amorphous phase of In-Ga-Zn-O with 1:3:2 cation stoichiometry, In atom (bonded to 6 O at 2.07 to 2.41 Å), pristine structure from quench run 2 | r2SCAN (remark: such values missed their lab check, which had only other elements; a learned potential made the glass) | quadrupole coupling C_Q of ¹¹⁵In: -238 MHz | field-gradient asymmetry η: 0.67
trisilylamine adsorbed on chlorinated monoclinic HfO2(-111), with 2.3 terminal Cl and 6.9 bridging Cl per nm², undissociated, 0.76 molecules/nm² | r²SCAN+rVV10 (remark: not checked against measurements) | adsorption energy (negative if bound): -0.44 eV
an isolated pair of neutral O and Ca atoms, lowest electronic state found | scalar-relativistic r²SCAN | energy of the next electron configuration found above the lowest (0.45 Å apart): 0.36 eV | energy of the next electron configuration found above the lowest (0.5 Å apart): 0.63 eV | energy of the next electron configuration found above the lowest (0.6 Å apart): 0.74 eV | energy of the next electron configuration found above the lowest (0.7 Å apart): 0.39 eV | energy of the next electron configuration found above the lowest (0.8 Å apart): 0.60 eV | energy of the next electron configuration found above the lowest (0.9 Å apart): 0.85 eV
TiAl in P4/mmm, freestanding (110) thin film (t = 0.7 nm), indices of the four-atom cell, 5 atomic layers, both faces Al-terminated, 300 K, current along [001] | PBEsol on rescaled r²SCAN geometries (remark: not checked against measurements; functionals differ widely on its moments) | ballistic conductance per width: 5.46 G₀/nm | ballistic conductance per cross-sectional area: 0.606 ×10¹⁵ S/m² | ratio to the bulk's ballistic conductance per area: 0.817 | ratio to the bulk's conductivity (at the same constant relaxation time): 0.580
α-quartz SiO2 in P3_221, Fe_{i}, charge +2, spin 2, about C1 symmetry, nucleus: O with 2 Si at 1.64 to 1.66 Å, 2.46 Å from the atom with the most spin | PBEsol on HSE06 geometries | isotropic ¹⁷O hyperfine coupling a: -6.43 MHz | axial ¹⁷O hyperfine coupling b (A∥ = a + 2b): -1.94 MHz | quadrupole coupling eQVzz/h of ¹⁷O: -4.55 MHz | net spin on the atom (in its Voronoi cell): 0.037 electrons
the reaction RuCl4* + Si* → RuCl3* + SiCl* on Ru(0001) | rev-vdW-DF2 (remark: this method missed its lab check; close to its periodic image, so may depend on the cell's size) | activation barrier from the separately adsorbed reactants: 0.92 eV
gas-phase ion-pair formation e⁻ + SbMe2(NHMe) → SbMe2⁻ + NHMe⁺ (rearranged) + e⁻ | CCSD(T)//ωB97X-D3(BJ) (remark: not checked against measurements) | thermochemical threshold energy at 0 K: 7.60 eV
amorphous TiO2 film surface with an areal OH density of 4.1/nm², reaction O-H* + HfCl4 → O-HfCl3* + HCl at a full inhibitor layer of 3-hexyne (bound by hexyne + H* → C6H11*; 2.7 per nm²), less one molecule per cell,, surface cell area 1.46 nm² | rev-vdW-DF2//r²SCAN+rVV10 (remark: not checked against measurements; one patch of a glass that a learned potential made; the separated products may be too high) | reaction energy (from the separated reactants to the separated products): -0.58 eV
reduced-density amorphous InGaZnO4 (ρ = 5.24 g cm⁻³), O atom (bonded to 1 In, 1 Ga and 1 Zn at 1.82 to 2.11 Å) (the lower in coupling of 2 such), pristine structure from quench run 1 | r²SCAN with semicore states (remark: such values missed their lab check; a learned potential made the glass) | quadrupole coupling C_Q of ¹⁷O: 4.60 MHz
SiO2/Si(111), O atom (bonded to 2 Si at 1.59 to 1.60 Å with an angle of 167°; 3.0 Å from the defect's centre; 5.9 Å into the amorphous SiO2 from the interface) at interstitial H (charge +1; 5.1 Å into the amorphous SiO2 from the interface) in a stack | r²SCAN ΔSCF on HSE06 geometries (remark: atoms' shifts narrowly missed their lab check; one small model of the interface) | core-level O 1s binding-energy shift (relative to the mean line inside the amorphous SiO2 without the defect): 0.82 eV
BBr3/Mo(110) adsorption system | detailed balance with unit sticking on rev-vdW-DF2 (remark: this method missed its lab check on binding energies; some starts fell apart, so it may be short-lived) | log10 of the desorption rate constant in s⁻¹ (200 °C): 8.2 | log10 of the desorption rate constant in s⁻¹ (300 °C): 9.5 | log10 of the desorption rate constant in s⁻¹ (400 °C): 10.5
gaseous EtCp, name: ethylcyclopentadienyl radical | binary-encounter-Bethe (BEB) theory on Hartree-Fock orbitals with an ωB97M-V threshold (remark: not checked against measurements; its ionization threshold is unsure) | electron-impact ionization rate coefficient (Maxwellian electrons, kT = 2 eV): 6.1e-16 m³/s | electron-impact ionization rate coefficient (Maxwellian electrons, kT = 3 eV): 3.9e-15 m³/s | electron-impact ionization rate coefficient (Maxwellian electrons, kT = 5 eV): 2.2e-14 m³/s | electron-impact ionization rate coefficient (Maxwellian electrons, kT = 10 eV): 1.1e-13 m³/s
second TS in the aqueous Sn-O bond-breaking reaction between H2SO4 and the Sn(OH)3-OSn(OH)3 cluster model of SnO2, 3 further explicit waters, etchant at 1 mol/L, its parts already together, a path on which the metal first binds the new group; at this point: H transfer | ωB97M-V/SMD//B3LYP-D4 | Sn-O Wiberg bond order (bond to the leaving group): 0.21 | intrinsic atomic orbital charge on the central Sn: 1.96 e | intrinsic atomic orbital charge on the leaving O: -0.74 e
amorphous phase of In-Ga-Zn-O with 4:1:1 cation stoichiometry, O atom (bonded to 2 In and 1 Ga at 1.90 to 2.13 Å), pristine structure from quench run 1 | r2SCAN (remark: such values missed their lab check; a learned potential made the glass) | quadrupole coupling C_Q of ¹⁷O: 4.73 MHz | field-gradient asymmetry η: 0.20
pristine α-Al2O3(0001), Si atom (bonded to H and 3 Cl, and to O of the surface) of intact adsorbed SiHCl3, at a coverage of 0.73/nm² | HSE06 ΔSCF on r²SCAN+rVV10 geometries (remark: its lab check passed, but had no case like this; at best metastable, as a reacted form is lower; a bond of the surface opens) | core-level Si 2p3/2 binding energy (from the vacuum level of the adsorbate-free surface, calibrated to one measured line): 108.88 eV
cluster of 4 Ir atoms on Si(111) with each top Si atom bonded to one CH3, best structure from the search, no reaction with the substrate | r²SCAN+rVV10 (remark: this method missed its lab check) | energy per atom relative to the bulk metal: 3.91 eV | binding energy per atom against free atoms (positive if bound): 3.67 eV
(110) face of copper with one silicon atom incorporated substitutionally in its first atomic layer | rev-vdW-DF2 | height of Si above the clean surface's top atoms: -0.02 Å | displacement of Si from the lattice site: 0.02 Å | distance from Si to the nearest Cu: 2.46 Å | Bader charge of Si: 0.11 e | largest displacement of a host atom: 0.07 Å
an O vacancy with added S near the interface of amorphous Al2O3 on amorphous InGaZnO4, 5.1 Å into the amorphous Al2O3 from interface 1 | HISS (remark: one site in one model; includes a wider rearrangement of the stack; the same calculation in HSE06 missed its lab check) | transition level above valence band of amorphous InGaZnO4 (+4/+2): 2.07 eV
Ca-Si co-doped wurtzite AlN with 12.5% Ca and 12.5% Si on the cation sites, stress-free, Al36Ca6Si6N48 SQS supercell, one configuration, monodomain | LDA (remark: not checked against measurements) | elastic constant C11: 324 GPa | elastic constant C12: 139 GPa | elastic constant C13: 113 GPa | elastic constant C33: 307 GPa | elastic constant C44: 94 GPa
gas-phase dissociative electron attachment e⁻ + TaF5(SMe2) → TaF5⁻ + Me2S | B2GP-PLYP-D3(BJ)//ωB97X-D3(BJ) (remark: not checked against measurements) | thermochemical threshold energy at 0 K: -0.02 eV
the reaction Ir(MeCp)* → Ir* + (MeCp)* on Ir(111) | r²SCAN+rVV10//rev-vdW-DF2 (remark: this method puts whole depositions too far uphill) | reaction energy (each species adsorbed separately): 0.68 eV
gas-phase reaction [CuI]2 → 2 CuI | a collision-limit estimate on PBE0-D3(BJ) (remark: not checked against measurements) | log10 of an upper bound on the high-pressure rate constant in s⁻¹ (200 °C): -8.2 | log10 of an upper bound on the high-pressure rate constant in s⁻¹ (300 °C): -3.8 | log10 of an upper bound on the high-pressure rate constant in s⁻¹ (400 °C): -0.7
HfZrO4 in Pc, interstitial Ar, an ordered alloy, in the lowest form on its migration path | r2SCAN (remark: depends on the cell's size; a rival form or path lies close; not checked against measurements) | relaxation volume (charge 0): 19.0 Å³
the aqueous equilibrium [Hg(NH3)5]²⁺ + NH3 ⇌ [Hg(NH3)6]²⁺ | ωB97M-V/SMD//B3LYP-D4 with 12 explicit outer waters plus a DLPNO-CCSD(T) correction found without them (remark: the same calculation in ωB97M-V/SMD missed its lab check; the method's mean absolute error on like measurements is 2.3 log units) | log10 of the binding constant at 25 °C: -3.3